wurtzite-type AlN with ytterbium substituted on 4.17% of the cation sites, stress-free, one quasi-random Al46Yb2N48 cell / HSE06 hybrid DFT / open-circuit LA velocity along c, v$_L$^D: 10.20 km s⁻¹
bare ruthenium(0001), reaction Ru(EtCp)2 → C14H17Ru* + H* (by C-H scission; Ru(EtCp)2 = bis(ethylcyclopentadienyl)ruthenium) at a full inhibitor layer of methoxytrimethylsilane (bound by SiMe3(OMe) → SiC4H11O* + ½ H2; 2.5 per nm²), 1.57 nm² cell, gas at 10 Pa / transition-state theory on r²SCAN+rVV10 (remark: not checked against measurements; an unconfirmed saddle; assumes that the H is carried off; with estimated vibrations) / log10 of the site-normalized net reaction rate in s⁻¹ at 150 °C, with competing channels neglected: -6.2 / log10 of the site-normalized net reaction rate in s⁻¹ at 250 °C, with competing channels neglected: -5.4 / log10 of the site-normalized net reaction rate in s⁻¹ at 350 °C, with competing channels neglected: -4.7
wurtzite zinc oxide (#186), zinc–oxygen divacancy (VZn–VO), charge +2, spin 1, about Cs symmetry / PBEsol on HSE06 geometries / sum of O atomic spin populations: 1.71 electrons / sum of Zn atomic spin populations: 0.29 electrons
gaseous AlCl(OEt)⁺, singlet, cation of: chloro(ethoxo)aluminium / ωB97X-D3(BJ) / energy of zero-point vibrations: 1.967 eV
gas-phase reaction SiI3OCH3 → SiHI3 + HCHO / ωB97M-V//PBE0-D3(BJ) (remark: this method missed its lab check on main-group barriers) / ΔH‡ at 298 K for one step: 323.4 kJ mol⁻¹
aqueous reaction of water with the SiGe model cluster Si(OH)$_3$-GeH$_3$ that breaks the Si–Ge bond, 3 further explicit waters, in pure water, associative path / r²SCAN-D4/SMD//B3LYP-D4 (remark: this method missed its lab check; the change with temperature is unreliable; ωB97M-V's barriers for Ge and SiGe are far above those from measured etch rates) / common logarithm of the transition-state theory (TST) rate per bond per second in pure water at 80 °C: 1.1 / common logarithm of the transition-state theory (TST) rate per bond per second in pure water at 160 °C: 1.6
bare Pt(111) slab, one impact of a neutral 14.3 eV Xe atom, incident at 45° from the normal, on a line that passes 1.84 Å from Pt at the top and 1.91 Å from Pt at the top, slab at 0 K, depths below the host's highest atom, negative above it / r²SCAN molecular dynamics (remark: one trajectory, not a mean) / instantaneous slab kinetic energy (t = 251.2 fs): 1.93 eV / instantaneous slab kinetic energy (t = 292.6 fs): 2.44 eV
aminated monoclinic HfO2(001), with 3.8 bridging NH2 and 3.8 bridging OH per nm², recoil ejection of OH from the surface, kick along the outward normal to the group OH as a whole, which has 2 O-Hf bonds to the surface and whose O lies 1.69 Å below the highest atom, 1.06 nm² cell at 0 K, one trajectory after a recoil of 8.422 eV / r²SCAN molecular dynamics / spin magnetic moment within the atom-centered spheres of the OH at 5.57 fs into the trajectory: 0.00 μB / spin magnetic moment within the atom-centered spheres of the OH at 11.5 fs into the trajectory: 0.00 μB / spin magnetic moment within the atom-centered spheres of the OH at 18.05 fs into the trajectory: 0.00 μB / spin magnetic moment within the atom-centered spheres of the OH at 24.18 fs into the trajectory: 0.00 μB / spin magnetic moment within the atom-centered spheres of the OH at 32.19 fs into the trajectory: 0.00 μB / spin magnetic moment within the atom-centered spheres of the OH at 41.8 fs into the trajectory: 0.00 μB
an adlayer of NH2 on Si-terminated IrSi(011) (axes b < a < c), 1.57 nm² cell / rev-vdW-DF2 / work function at a coverage of 0.6 per nm²: 4.72 eV / mean Bader charge per adsorbate at 0.6 per nm²: -0.71 e / work function at a coverage of 2.5 per nm²: 4.25 eV / mean Bader charge per adsorbate at 2.5 per nm²: -0.68 e / work function at a coverage of 5.1 per nm²: 3.82 eV / mean Bader charge per adsorbate at 5.1 per nm²: -0.70 e
nitrogen vacancy near the interface of (1-100)-oriented GaN with SiO$_2$, 1.8 Å into the GaN from interface 2, at a site bonded to 4 Ga, Fermi level at the VBM of GaN, against N2 molecules / HSE06 hybrid DFT (remark: one site in one model; the defect moves or rebonds away from this site; not checked against measurements) / defect formation energy in charge state +1: -0.71 eV
reaction Ti(CH3)2Cp2* → Ti(CH3)Cp2* + CH3* on Si-terminated C49-TiSi2(021) (axes a < c < b) / optB88-vdW//rev-vdW-DF2 (remark: this method puts whole depositions too far uphill) / ΔE$_r$ (each adsorbed species calculated separately): -0.54 eV
one Se atom on pristine 2D SiO$_2$ (freestanding hexagonal bilayer) / r²SCAN+rVV10 (remark: the atom probably desorbs more easily than it passes) / zero-point correction to the barrier to pass through the sheet from where it lands: 0.01 eV
Si on an Al site at the Σ5 (310)[001] symmetric tilt grain boundary of θ-phase CuAl$_2$, substituting for Al 3.5 Å from the boundary plane, one solute atom per 0.91 nm² / r2SCAN meta-GGA (remark: not checked against measurements) / segregation energy relative to a substitutional site in bulk CuAl$_2$ (negative = favorable segregation): -0.04 eV
gas-phase reaction HfH → Hf + H / a collision-limit estimate on ωB97M(2)//PBE0-D3(BJ) (remark: not checked against measurements; spin-orbit coupling is treated only roughly) / log10 of an upper bound on the high-pressure rate constant in s⁻¹ at 200 °C: -11.7 / log10 of an upper bound on the high-pressure rate constant in s⁻¹ at 300 °C: -7.1 / log10 of an upper bound on the high-pressure rate constant in s⁻¹ at 400 °C: -3.8
gas-phase ion-pair formation e⁻ + BMe2(OiPr) → BMe(OiPr)⁺ + CH3⁻ + e⁻ / CCSD(T)//ωB97X-D3(BJ) (remark: not checked against measurements) / thermochemical reaction threshold ΔE(0 K): 9.75 eV
Ta(NH$_2$)F$_5$* dissociation into TaF$_5$* + NH$_2$* on the nitrogen-terminated (10-11) surface of ε-TaN / r²SCAN+rVV10//rev-vdW-DF2 (remark: the same calculation in rev-vdW-DF2 missed its lab check; a bond is so stretched that an adsorbate may be little more than its pieces; the barrier may be far too high, as the path may not begin at the reactant's lowest pose) / E$_a$ from the adsorbed reactant: 1.23 eV
reaction ZrCl$_4$(g) + SiH$_2$Cl$_2$(g) → Zr(SiHCl$_2$)Cl$_3$(g) + HCl(g) / PBE0-D3(BJ)//ωB97X-D3(BJ) (remark: not checked against measurements; the saddle lies below the separated products) / 298 K activation enthalpy for the singlet channel measured from the separated-reactant asymptote: 170.1 kJ mol⁻¹
anatase titanium dioxide, Bi incorporated on the Ti sublattice (BiTi) / DD-RSH-CAM / d$_{NN}$(Bi–O) at q = +1: 2.03 Å / bismuth displacement from the lattice site in the +1 charge state: 0.00 Å / d$_{NN}$(Bi–O) at q = -1: 2.18 Å / bismuth displacement from the lattice site in the -1 charge state: 0.00 Å
C$_2$H$_4$ on the bare cobalt (0001) surface, coverage 1.19 per nm², intact / rev-vdW-DF2 (remark: the same calculation in r2SCAN+rVV10 missed its lab check) / adsorbate binding energy E$_b$ (more negative = stronger binding): -1.10 eV
a-SiO$_2$ surface at a coverage of 4.1 OH/nm², band of the bend of OH bonded to Si (mixed with the Si-O stretch of OH bonded to Si; motion of the slab's own bonds; the highest in wavenumber of 4 such; one mode per cell) at the reacting site after the step O-H* + O-MoCl4* → (O)2MoCl3* + HCl (earlier: MoCl5 binds at O-H and loses Cl as HCl), 1.5 nm² cell / DFT (PBEsol) (remark: such values missed their lab check in r2SCAN+rVV10; one small patch, and a learned potential made the glass; the product may have lower forms) / band position (harmonic approximation): 1052 cm^-1
pristine TiN(100), bis(tert-butylimido)bis(dimethylamido)molybdenum adsorbed on a full inhibitor layer of butanethiol (bound by BuSH → C4H9S* + ½ H2; 5.6 per nm²), less one molecule per cell,, 1.78 nm² cell / rev-vdW-DF2//r²SCAN+rVV10 (remark: not checked against measurements; its electronic state is in doubt; the reference layer relaxed to a lower form) / molecular adsorption energy, E(surface + molecule) − E(surface) − E(molecule): -0.63 eV
the Ir vacancy on fcc Ir(100), in a larger cell of 175 sites, ideal cut / DFT (PBEsol) (remark: the same calculation in r2SCAN missed its lab check on pure metals' adatoms) / hopping barrier: 1.49 eV
[MoCl(H$_2$O)$_5$]²⁺ in aqueous solution, octahedral, quartet / ωB97M-V/SMD//B3LYP-D4 with 12 explicit outer waters / total IAO charge of the explicit outer hydration shell: 0.78 e
protonolysis reaction Ir(CH$_2$CHCH$_2$)(CO)$_3$(g) + HCOOH(g) → Ir(HCOO)(CO)$_3$(g) + CH$_3$CHCH$_2$(g) / PBE0-D3(BJ)//ωB97X-D3(BJ) (remark: the same calculation in ωB97M-V missed its lab check on transition metals' reaction enthalpies) / enthalpy of reaction at 298 K: -5.9 kJ mol⁻¹